First-principles data

We ran MS-PBEl on CdNb2O6 (C2/m) and found that its calculated E_gap is 3.8 eV.

When Rb2NiAs2(100) surface (Cmcm) (t_film = 6.8 Å) is calculated with DFT (PBEsol), the surface energy is 0.2 J/m2.

We ran PET-OMAD-S (machine-learned potential) on aluminum on the lead site in PbS2 (Pa-3) (sublattice concentration 1/16) and found that its substitutional energy is -1.4 eV.

When a freestanding sheet of NbSnSe4 (C2/m) (1 ML) is calculated with rev-vdW-DF2, the calculated E_gap is 0.0 eV.